rev-vdW-DF2 gives Fe_2 on H-terminated Si(100)-(2×1), one H per dimer atom (lowest form found, including any reaction with the surface) (remark: the same calculation in r2SCAN+rVV10 missed its lab check; an atom lies within the surface; the lowest form lies wholly beneath the top layer; it reacts with the surface, and a lower structure may well be missing) an average adatom–adatom binding energy per atom of the cluster, isolated-adatom reference (positive = attractive) of 0.11 eV, a per-atom energy with the bulk metal as zero of 1.58 eV and a mean adsorption energy per atom relative to free atoms (positive = exothermic) of 3.46 eV.